- HfZr3CN3 [Pm-3m]: DFT-HSE06 energy of formation -1.66 eV/atom
- MgYAlSi2 [P3m1]: DFT-PBEsol energy of formation -0.39 eV/atom
- Ca2MgTeO6 [C2/m]: OFR2 energy of formation -2.38 eV/atom
- MgRhPtAu [Pmmm]: DFT-HSE06 energy of formation -0.41 eV/atom